First-principles data

When Zr2Se (space group P6_3/mmc, #194) (+1.5% biaxial (11-20) strain at constant perpendicular cell length) is calculated with r2SCAN, the lowest optical phonon at the zone centre (negative if imaginary) is 80.36 cm⁻¹. When Ti3SiC (space group Pm-3m) is calculated with r2SCAN, the density of states within about 0.2 eV of the Fermi level is 0.939 states/eV per atom, the Drude plasma energy (mean over directions) is 2.696 eV and the resistivity times mean free path, ρλ (mean over directions) is 15.19 10⁻¹⁶ Ω m². When CsRbAuI (space group F-43m, #216) is calculated with HSE06, the lattice constant a is 8.901 Å, the density is 5.107 g/cm³ and the mean distance to the nearest neighbour is 3.854 Å. We ran HSE06 on Mg4ZnS4Te (space group I-4, #82) and found that its calculated band gap is 3.7 eV. We ran HSE03 on SrNi2SiGe (space group Fmm2) and found that its calculated band gap is 0.0 eV. When CuSn2 (space group I4/mcm, #140) is calculated with PET-OMAD-S (machine-learned potential), the volume is 20 Å³ per atom. When CuPt2Si (space group C2/m, #12) is calculated with MACE-MPA-0 (machine-learned potential) (remark: doubtful: it relaxed to a cell whose proportions differ from the given one's by over 8%), the formation energy is -0.4 eV per atom. We ran HSE06 on Fe8Co2AlSn (space group I4/mmm, #139) and found that its density of states within about 0.4 eV of the Fermi level is 0.370 states/eV per atom, its spin polarisation near the Fermi level is -38.43 % and its largest spin moment on one atom is 3.226 μB. We ran PBEsol on CsKSe (space group R-3m) and found that its mean electron effective mass is 0.32 electron masses. We ran rVV10 on Sn2PtS4Se2 (space group C2/m) (-1% biaxial strain in the (100) plane) and found that its lowest optical phonon at the zone centre (negative if imaginary) is 51.72 cm⁻¹. We ran rMS-RPBEl on Cs2SeF2Br2Cl2 (space group Fmmm, #69) and found that its hole mass (harmonic mean over directions) is 3.103 m_e. We ran r2SCAN on Al3BN2P2 (space group P-4m2, #115) (at a pressure of 12 GPa) and found that its volume is 12 Å³ per atom.